DFT results

| Crystal | Case | Theory | Remark | Initial-state contribution to the Sn 3d XPS binding-energy shift from the pristine crystal, averaged over 2 atoms 3.2 Å from the defect centre [eV] | Initial-state contribution to the Sn 3d XPS binding-energy shift from the pristine crystal, averaged over 3 atoms 3.7 Å from the defect centre [eV] |
|---|---|---|---|---|---|
| rutile tin(IV) oxide | Sn-site Zr (ZrSn), q = 0 | r2SCAN | such values missed their lab check, which had only other elements | -0.01 | -0.01 |